{"compound": "titanium trialuminide", "space_group": "I4/mmm", "system": "Rh dopant on an Al site, energetically preferred site among the inequivalent ones", "method": "PBEsol on r2SCAN geometries", "remark": "not checked against measurements", "heat of solution of rhodium (references: bulk Rh and bulk Al) [eV]": -0.21}
{"compound": "rhombohedral perovskite lanthanum aluminate", "system": "Ca dopant on a La site neighboring a Ca dopant on a La site, minimum-energy configuration at every charge state", "method": "HSEsol", "remark": "rough, as the host's stress is far from linear; the supercell may bias an open shell's anisotropy; not checked against measurements", "biaxial strain coefficient of the formation energy ((001) plane, tensile strain positive) in charge state +1, Fermi energy at the valence-band maximum [meV/%]": 34, "strain derivative of the defect formation energy for uniaxial stress along [100] (tensile strain positive), charge state +1, EF at the VBM, minimum over defect orientations [meV/%]": -47, "max. dE_f/dε over orientations (uniaxial stress ∥ [100], tensile ε > 0, q = +1, EF = E_VBM) [meV/%]": 67}
{"compound": "indium nitride", "system": "Ti dopant on an In site, charge state +1, free-carrier scattering neglected, directionally averaged", "method": "PBEsol (partly with r2SCAN force constants) + T-matrix and Boltzmann transport", "remark": "the same calculation in r2SCAN missed its lab check on dopants that give free carriers; the defect's scattering is probably a little low; from a small supercell, whose images affect the defect strongly; the host's gap nearly or wholly closes in this functional", "lattice thermal conductivity at room temperature for a defect concentration of 1 × 10¹⁷ cm⁻³ [W/(m·K)]": 112, "κ_lat(300 K) at a defect concentration of 1×10¹⁸ cm⁻³ [W/(m·K)]": 110, "κ_lat(300 K) at a defect concentration of 1×10¹⁹ cm⁻³ [W/(m·K)]": 98.8, "300 K lattice thermal conductivity at a defect density of 1E20 cm-3 [W/(m·K)]": 64.8, "lattice part of the thermal conductivity at room temperature with 1 × 10²¹ defects per cm³ [W/(m·K)]": 27.5}
{"compound": "bare Ge(100), with buckled dimers (p(2×2))", "system": "C atom (in C8H13Pt; bonded to 3 H and Pt; one of 2 alike) of reacted Pt(MeCp)Me3 (split into C8H13Pt (on Ge) and CH3 (on Ge)), coverage 0.78 per nm²", "method": "PBEsol ΔSCF on r2SCAN+rVV10 geometries", "remark": "not checked against measurements; other products may be lower", "core-level C 1s binding-energy shift (relative to C bonded to 3 H and Pt in gaseous Pt(MeCp)Me3) [eV]": -0.70}
{"compound": "HfSiO4", "space_group": "I41/amd", "system": "F on O's site next to a vacancy of Hf, charge -1, atom: O with 1 O at 1.49 Å and 1 Si at 1.70 Å, 1.9 Å from the defect", "method": "r2SCAN ΔSCF", "remark": "such values missed their lab check", "O 1s initial-state CLS vs. defect-free bulk [eV]": 1.82}
{"compound": "NbC", "space_group": "Fm-3m", "system": "Sn on C's site, rich limits set by the pure elements or spontaneous vacancies, ignoring other compounds", "method": "optB86b-vdW on r2SCAN geometries", "remark": "not checked against measurements", "dissolution energy of Sn from bulk Sn (Nb-rich) [eV]": 6.97, "dissolution energy of Sn from bulk Sn (C-rich) [eV]": 7.10}
{"compound": "Rh(Me-amd)(CO)2 adsorbed on Rh(111) precovered with 15.9 Zn per nm²", "system": "1.57 nm² cell, Me-amd: N,N'-dimethylacetamidinate", "method": "r2SCAN+rVV10//rev-vdW-DF2", "remark": "the same calculation in rev-vdW-DF2 missed its lab check on clean surfaces; a ligand is bound by another atom than usual; the slab's lower magnetic state isn't used", "ΔE_ads relative to the clean surface (positive = weaker adsorption) [eV]": 2.49}
{"compound": "monoclinic hafnium oxide", "space_group": "P21/c", "system": "In dopant on a Hf site neighboring an interstitial Cu atom, charge +1, spin 1/2, about C1 symmetry, nucleus: O with 1 Cu at 1.91 Å and 3 Hf at 2.13 to 2.20 Å, 1.91 Å from the atom with the most spin", "method": "r2SCAN on HSE06 geometries", "¹⁷O quadrupolar coupling constant CQ [MHz]": -3.28, "net unpaired spin inside the atomic Voronoi polyhedron [electrons]": 0.100}
{"compound": "pristine GaAs (110) facet", "system": "O atom (bonded to C, and to Ga of the surface) of intact adsorbed HCOOH, adsorbate coverage of 0.74 per nm²", "method": "r2SCAN ΔSCF on r2SCAN+rVV10 geometries", "remark": "its lab check passed, but had no case like this; less sure, as electrons probably drifted into a level that the hole pulls down", "O 1s core-level binding energy (CLBE, from the surface's pre-adsorption vacuum level, aligned to one measured peak) [eV]": 537.91}
{"compound": "clean Re(0001)", "system": "ordered monolayer of the thiol C4H10S (R-SH → RS* + ½ H2, R = butyl), molecular coverage 4.36 nm⁻², 2 per periodic cell", "method": "optB88-vdW on rev-vdW-DF2 geometries", "remark": "this kind of calculation missed its lab check; such changes were mostly too negative; noisy by about 0.05 eV", "work function change upon coating [eV]": -1.70}
{"compound": "initially bare Si(100), with buckled dimers (p(2×2)), after adding 10.2 Cl per nm²", "system": "one impact of a neutral 15 eV Ar atom, incident along the normal, aimed at a point 0.1 Å from the middle of the widest gap between the top atoms, on a line that passes 0.29 Å from Cl 1.1 Å below the top and 0.60 Å from Si 3.0 Å below the top, slab at 0 K", "method": "RPBE on r2SCAN geometries", "remark": "not checked against measurements; one trajectory, not a mean", "ΔE from the pre-impact slab and free projectile to the relaxed slab and everything that left it, at rest [eV]": 2.70}
{"compound": "Hf in place of Zn at the 180° domain wall on (21-30) in wurtzite ZnO", "system": "an IDB* with a kink every 2½ cells, whose step moves those kinks, charge +2, one defect per 89 Å² of wall", "method": "HSE06 on r2SCAN+rVV10 geometries", "remark": "not checked against measurements; uncorrected for its images' field, which can attract the wall", "defect–domain-wall binding energy (positive = attractive) [eV]": 0.300, "energy difference between the two domains (absolute value) [eV]": 0.001}